First-principles data

formula; symmetry; case; method; result
Al3BC3; P63cm; at 300 K; r2SCAN; "median v_g (heat carriers, lowest-κ direction) 3.1 km s⁻¹; median relaxation time τ of the heat carriers in the most thermally resistive direction 16 ps"
RhOF; Pmmn; at 600 K; r2SCAN+rVV10; "median v_g (heat carriers, lowest-κ direction) 1.5 km s⁻¹; median relaxation time τ of the heat carriers in the most thermally resistive direction 11 ps"
GaS; C2/m; at 600 K; r2SCAN+rVV10; "median v_g (heat carriers, highest-κ direction) 1.8 km s⁻¹; median relaxation time τ of the heat carriers in the direction of maximum thermal conductivity 11 ps"
MnGaIrO6; C2/c; at 600 K; r2SCAN+U; "median v_g (heat carriers, lowest-κ direction) 1.9 km s⁻¹; median relaxation time τ of the heat carriers in the most thermally resistive direction 5.8 ps"
I-Cu2WS4; -; at 300 K; r2SCAN+rVV10; "median v_g (heat carriers, lowest-κ direction) 1.2 km s⁻¹; median relaxation time τ of the heat carriers in the most thermally resistive direction 43 ps"
Gd2OSeF2; P63/m; at 300 K; r2SCAN; "median v_g (heat carriers, highest-κ direction) 1.6 km s⁻¹; median relaxation time τ of the heat carriers in the direction of maximum thermal conductivity 8.4 ps"
CdBe4Te5; I-4m2; at 600 K; r2SCAN+rVV10; "median v_g (heat carriers, highest-κ direction) 1.4 km s⁻¹; median relaxation time τ of the heat carriers in the direction of maximum thermal conductivity 12 ps"
CaCuN; P42/mmc; at 300 K; r2SCAN; "median v_g (heat carriers, lowest-κ direction) 2.1 km s⁻¹; median relaxation time τ of the heat carriers in the most thermally resistive direction 8.4 ps"